We ran rev-vdW-DF2 on solid Fe(C10H16NO2)(hmds) (C10H16NO2 has SMILES CC([O-])=CC(C)=NCC1CCCO1) (molecular solid crystallizing in P21/c, primitive cell containing 4 formula units) and found that its mean Fe-O bond length is 2.060 Å, its mean Fe-N bond length is 1.960 Å, its shortest intermolecular C-H contact is 2.67 Å, its shortest intermolecular O-H contact is 2.46 Å, its shortest intermolecular H-H contact is 2.20 Å and its shortest intermolecular Fe-C contact is 4.00 Å.